First-principles data

We ran r2SCAN on the Sb/In2AsP(110) interface and found that its interface energy is 0.562 J/m².